Simulation summary

## trigonal ordered Zr0.5Ti0.5S1.5Se0.5 in P3m1
PBE+D3(BJ) results
unit cell dimension a: 3.535 Å
c: 11.45 Å
ρ: 4.213 g/cm3
average nearest-neighbor distance ⟨d_NN⟩: 2.506 Å